{"compound": "diamond cubic silicon", "space_group": "Fd-3m, cubic", "system": "pair made of a substitutional B impurity and a substitutional S impurity, charge 0, spin 1/2, about C3v symmetry, nucleus: Si with 1 B at 2.02 Å and 3 Si at 2.36 to 2.38 Å, 2.02 Å from the atom with the most spin, mean of 3 alike", "method": "r²SCAN on HSE06 geometries", "remark": "probably depends on the cell's size", "spin density integrated over the atom's Voronoi cell [electrons]": 0.008}